## (100) tetragonal RbGdTe4 surface in P4/nbm, thickness t = 6.8 Å
hybrid DFT (HSE06) results
total magnetic moment per atom: 1.17 μB per atom

## orthorhombic Fe5CoAl6 in Cmmm
DFT (r2SCAN) results
total magnetic moment per atom: 0.46 μB per atom